compound  symmetry  method  computed VBM–CBM gap [eV]
Ca2CdZnS4  I-42m  HSE06  3.14
orthorhombic Nb2AsO6F  #74  HSE06  2.90
monoclinic GaN2H6F3  #12  HSE06  7.41
tetragonal HgAg2SiTe4  #82  HSE06  1.16